{"formula": "ScMgCo4", "sg": "F-43m", "xc": "DFT (r2SCAN)", "log-log slope of magnetic moment versus volume": 0.80, "bulk modulus (K) [GPa]": 137}
{"formula": "LaTi2Zn9", "sg": "R-3m", "xc": "DFT (r2SCAN)", "log-log slope of magnetic moment versus volume": 0.60, "bulk modulus (K) [GPa]": 96.6}
{"formula": "Ti4Co", "sg": "I4/m", "xc": "DFT (r2SCAN)", "log-log slope of magnetic moment versus volume": 3.67, "bulk modulus (K) [GPa]": 122}
{"formula": "Y8CuZn2", "sg": "C2/m", "xc": "DFT (r2SCAN)", "log-log slope of magnetic moment versus volume": 0.89, "bulk modulus (K) [GPa]": 50.3}